Calculated properties

trigonal BeSrSbH (P3m1) was studied in HSE06, where its volume equals 19.0 Å³/atom. Within PBEsol, MgCd2HgTe4 (P-42m) (at 1 GPa) is found to have a lowest optical phonon at the zone centre (negative if imaginary) of 21.09 cm⁻¹. orthorhombic Mo2ZrO8 (under uniaxial strain of -1% in the [001] direction) was studied in PBEsol, where its static dielectric constant equals 12.3. Within HSE12, triclinic CsHHfF6 (P1) is found to have an electron effective mass of 0.60 m_e. monoclinic Mg3BeTe4 (Cm) was studied in r2SCAN, where its shortest distance from Mg to its first shell of neighbours equals 2.749 Å and its longest distance from Mg to its first shell of neighbours equals 2.850 Å. Within PET-MAD-S 1.6 (machine-learned potential), rhombohedral RhNa2CsCl6 (R-3) (P = 2 GPa) is found to have a volume of 27.5 Å³/atom. Within LDA, cubic Zn3BeS4 (P-43m) (under uniaxial strain of +1.6% in the [001] direction, other dimensions fixed) is found to have a static dielectric constant of 8.6. tetragonal Au2SrBa4O8 (I4/mmm) was studied in PBEsol (remark: doubtful), where its mean electronic relative permittivity equals 4.883 and its long-wavelength refractive index (mean over directions) equals 2.210. tetragonal HfYSb (I4/mmm) was studied in r2SCAN, where its lattice constant a equals 4.260 Å, its lattice constant c equals 16.53 Å, its density equals 8.617 g/cm³, its mean distance to the nearest neighbour equals 3.051 Å and its mean distance from Hf to its 8 nearest neighbours equals 3.025 Å. orthorhombic ordered BaSe0.25S0.5Te0.25 (Pmmm) (under uniaxial strain of +1.5% in the [001] direction) was studied in PBEsol, where its calculated smallest direct gap equals 1.652 eV. Within r2SCAN, Cd6Te5Se (Cm) (+0.75% biaxial strain in the (010) plane) (remark: without LO-TO splitting) is found to have a highest zone-center phonon of 170 cm-1. Within HSE06, orthorhombic AlZn2CaSi (Imm2) (remark: without LO-TO splitting) is found to have a highest zone-center phonon of 365 cm-1.